[r²SCAN+U] Mn₂CO₆Se [Pmn2₁, orthorhombic]: ρ_calc = 4.24 g/cc, ΔE vs. competing phases = 48 meV per atom
[r²SCAN+rVV10] FeSb₂Se₄ [C2/m, monoclinic]: ρ_calc = 5.75 g/cc, ΔE vs. competing phases = 39 meV per atom, cohesive energy = 3.32 eV/atom
[r2SCAN meta-GGA] BeMoO4 [P3121]: ρ_calc = 3.27 g/cc, ΔE vs. competing phases = 4 meV per atom, cohesive energy = 5.83 eV/atom
[r2SCAN meta-GGA] AgCsO₂ [Cmcm, orthorhombic]: ρ_calc = 4.68 g/cc, ΔE vs. competing phases = -38 meV per atom, cohesive energy = 3.07 eV/atom
[r2SCAN meta-GGA] AlLuSrO₄ [C2/m, monoclinic]: ρ_calc = 7.25 g/cc, ΔE vs. competing phases = 64 meV per atom, cohesive energy = 6.43 eV/atom
[r2SCAN meta-GGA] chromium arsenide (CrAs) [P6₃/mmc, hexagonal]: ρ_calc = 6.31 g/cc, ΔE vs. competing phases = -121 meV per atom, cohesive energy = 3.58 eV/atom, density of states at the Fermi level = 0.32 per eV per atom [experimental value: CrAs (B31 (MnP type), Pnma): density = 6.81 g/cm³]
[r²SCAN+rVV10] Cd₄Ag₂PtRh [P4/mmm, tetragonal]: ρ_calc = 11.52 g/cc, ΔE vs. competing phases = 25 meV per atom, cohesive energy = 3.13 eV/atom, density of states at the Fermi level = 0.35 per eV per atom
[r2SCAN meta-GGA] AgSm₃C [Pm3̄m, cubic]: ρ_calc = 7.51 g/cc, ΔE vs. competing phases = 135 meV per atom, density of states at the Fermi level = 1.12 per eV per atom
[r2SCAN meta-GGA] CaMg2Pt [Pnma]: ρ_calc = 5.29 g/cc, ΔE vs. competing phases = -13 meV per atom, cohesive energy = 3.48 eV/atom, density of states at the Fermi level = 0.52 per eV per atom
[r²SCAN+rVV10] PbTlF₃ [R3̄c, rhombohedral]: ρ_calc = 7.73 g/cc, cohesive energy = 3.85 eV/atom
[DFT (PBE)] Bi₃AuCa₃Ba₂ [P6₃/mcm, hexagonal]: ρ_calc = 6.36 g/cc, ΔE vs. competing phases = 19 meV per atom, cohesive energy = 3.13 eV/atom, density of states at the Fermi level = 0.09 per eV per atom
[r²SCAN+rVV10] L10 CoPt [P4/mmm]: ρ_calc = 15.98 g/cc, cohesive energy = 5.69 eV/atom, density of states at the Fermi level = 0.693 per eV per atom [experimental value: CoPt (phase not stated): density = 15.7 g/cm³ (X-ray density)]
[r²SCAN+rVV10] RbBeP [Pmn21]: ρ_calc = 3.09 g/cc, ΔE vs. competing phases = 160 meV per atom, cohesive energy = 3.18 eV/atom
[r²SCAN+rVV10] Rb2NaLuBr6 [P21/c]: ρ_calc = 4.27 g/cc, ΔE vs. competing phases = -12 meV per atom, cohesive energy = 3.66 eV/atom
[r²SCAN+rVV10] SnHgAg₂S₄ [P2/m, monoclinic]: ρ_calc = 6.98 g/cc, ΔE vs. competing phases = 57 meV per atom, cohesive energy = 3.11 eV/atom, density of states at the Fermi level = 0.31 per eV per atom [experimental value: SnHgAg2S4 (orthorhombic): density = 5.774 g/cm³ (calculated from lattice parameters, X-ray)]
[r2SCAN meta-GGA] Al₂YGe₂ [P3̄m1, trigonal]: ρ_calc = 4.63 g/cc, cohesive energy = 4.30 eV/atom, density of states at the Fermi level = 0.29 per eV per atom